DFT results

Compound; Symmetry; System; Functional; Remark; Result
(111)-oriented CuAl3 surface; Pm-3m; thickness t = 9.0 Å; DFT (PBEsol); -; "mean distance to the nearest neighbour 2.667 Å; distance between the film's outermost nuclei 6.773 Å; shortest distance between two atoms 2.624 Å"
(101)-oriented KFe2As2 surface; I4/mmm; thickness t = 7.2 Å; DFT (PBE); -; "mean distance to the nearest neighbour 2.520 Å; distance between the film's outermost nuclei 6.276 Å; shortest distance between two atoms 2.293 Å"
LiBO2; P21/c; (010) surface, 4.4 Å film; DFT (r2SCAN); doubtful: the cell's symmetry or starting geometry may have kept it from a lower structure; "mean distance to the nearest neighbour 1.399 Å; distance between the film's outermost nuclei 3.054 Å; shortest distance between two atoms 1.242 Å"
(10-11)-oriented rhombohedral In2O3 surface; -; thickness t = 6.9 Å; DFT (PBE); -; "mean distance to the nearest neighbour 2.127 Å; distance between the film's outermost nuclei 4.757 Å; shortest distance between two atoms 2.079 Å"
ordered Mg0.5Cd0.5Cl2; C2/m; freestanding sheet, 1-layer-thick film; PBE+D3(BJ); -; "mean distance to the nearest neighbour 2.542 Å; height between the outermost atoms 2.890 Å; lattice constant a 3.716 Å; lattice constant b 6.483 Å"
NiSbS; P213; (001) surface, 11.9 Å film; DFT (PBE); -; "mean distance to the nearest neighbour 2.392 Å; distance between the film's outermost nuclei 10.56 Å; shortest distance between two atoms 2.286 Å"
Ge2SSe; Pmc21; sheet, 2 layers; rev-vdW-DF2; -; "mean distance to the nearest neighbour 2.484 Å; height between the outermost atoms 8.079 Å; mean spacing of the layers 5.404 Å"
(010)-oriented HfTiNbN3 surface; Imm2; thickness t = 8.7 Å; DFT (PBEsol); -; "mean distance to the nearest neighbour 2.120 Å; distance between the film's outermost nuclei 6.774 Å; shortest distance between two atoms 2.069 Å"
(11-20)-oriented InBP2 surface; R3m; thickness t = 5.4 Å; DFT (PBEsol); -; "mean distance to the nearest neighbour 2.071 Å; distance between the film's outermost nuclei 4.342 Å; shortest distance between two atoms 1.902 Å"
MgNi4S6; R-3; (0001) surface, 16.0 Å film; DFT (PBEsol); -; "mean distance to the nearest neighbour 2.257 Å; distance between the film's outermost nuclei 14.92 Å; shortest distance between two atoms 2.171 Å"
(010)-oriented MnP-type CrP surface; Pnma; thickness t = 7.5 Å; DFT (PBEsol); doubtful; "mean distance to the nearest neighbour 2.237 Å; distance between the film's outermost nuclei 6.026 Å; shortest distance between two atoms 2.183 Å"
NiSi2; Fm-3m; (110) surface, 5.7 Å film; DFT (PBEsol); -; "mean distance to the nearest neighbour 2.316 Å; distance between the film's outermost nuclei 3.928 Å; shortest distance between two atoms 2.291 Å"
(11-20)-oriented ordered Cd0.5Hg0.5S0.5Se0.5 surface; P3m1; thickness t = 8.5 Å; DFT (r2SCAN); -; "mean distance to the nearest neighbour 2.530 Å; distance between the film's outermost nuclei 6.944 Å; shortest distance between two atoms 2.478 Å"
(010)-oriented ordered Ta0.25Nb0.75O2 surface; Cmmm; thickness t = 3.5 Å; DFT (PBE); -; "mean distance to the nearest neighbour 1.972 Å; distance between the film's outermost nuclei 2.561 Å; shortest distance between two atoms 1.945 Å"
(001)-oriented tetragonal BaO2 surface; I4/mmm; thickness t = 16.9 Å; DFT (r2SCAN); -; "mean distance to the nearest neighbour 1.887 Å; distance between the film's outermost nuclei 15.23 Å; shortest distance between two atoms 1.491 Å"
(11-20)-oriented ordered Sc0.5In0.5N surface; R-3m; thickness t = 4.9 Å; DFT (PBEsol); -; "mean distance to the nearest neighbour 2.187 Å; distance between the film's outermost nuclei 3.278 Å; shortest distance between two atoms 2.089 Å"
(110)-oriented Ti2MnCo surface; P4/mmm; thickness t = 6.2 Å; DFT (PBEsol); doubtful; "mean distance to the nearest neighbour 2.477 Å; distance between the film's outermost nuclei 4.144 Å; shortest distance between two atoms 2.416 Å"
(100)-oriented Li2LuCl5 surface; I4/m; thickness t = 4.0 Å; DFT (LDA); -; "mean distance to the nearest neighbour 2.357 Å; distance between the film's outermost nuclei 3.031 Å; shortest distance between two atoms 2.217 Å"
(100)-oriented CrGeTe2 surface; Pnnm; thickness t = 10.2 Å; DFT (PBE); -; "mean distance to the nearest neighbour 2.782 Å; distance between the film's outermost nuclei 9.632 Å; shortest distance between two atoms 2.719 Å"
TiMoSe4; Pmma; sheet, 3 layers; PBE+D3(BJ); -; "mean distance to the nearest neighbour 2.531 Å; height between the outermost atoms 15.88 Å; mean spacing of the layers 6.268 Å"
(001)-oriented FeSi-type RuSi surface; P213; thickness t = 9.4 Å; DFT (PBEsol); -; "mean distance to the nearest neighbour 2.406 Å; distance between the film's outermost nuclei 7.761 Å; shortest distance between two atoms 2.385 Å"
(100)-oriented matlockite-type BaFI surface; -; thickness t = 11.5 Å; DFT (PBEsol); -; "mean distance to the nearest neighbour 2.883 Å; distance between the film's outermost nuclei 9.635 Å; shortest distance between two atoms 2.529 Å"
(001)-oriented FeSi-type PtAl surface; -; thickness t = 4.9 Å; DFT (PBEsol); -; "mean distance to the nearest neighbour 2.505 Å; distance between the film's outermost nuclei 3.119 Å; shortest distance between two atoms 2.477 Å"
wulfenite (PbMoO4); -; (001) facet, thickness t = 6.0 Å; DFT (PBEsol); -; "mean distance to the nearest neighbour 1.889 Å; distance between the film's outermost nuclei 4.683 Å; shortest distance between two atoms 1.730 Å"